Simulation summary

With DFT-LDA, we obtain for bismuth incorporated on the hafnium sublattice in Hf2Zr5NbN8 (No. 10) (site fraction 1/4) a density of states N(E) averaged over approximately E_F ± 0.4 eV of 0.305 states/eV per atom. Calculations on L12 NbCo3 (No. 221) with r²SCAN+rVV10 yield a density of states N(E) averaged over approximately E_F ± 0.4 eV of 0.823 states/eV per atom.